Simulation summary

According to TASK, LuCu2 (space group Imma) (remark: not checked against measurements) has a ballistic conductance per area (across the (001) plane) of 0.572 ×10¹⁵ S/m², a ballistic conductance per area (across the (100) plane) of 0.808 ×10¹⁵ S/m², a ballistic conductance per area (across the (010) plane) of 0.557 ×10¹⁵ S/m², a ballistic conductance per area (across the (110) plane) of 0.796 ×10¹⁵ S/m², a ballistic conductance per area (across the (101) plane) of 0.753 ×10¹⁵ S/m² and a ballistic conductance per area (across the (011) plane) of 0.571 ×10¹⁵ S/m².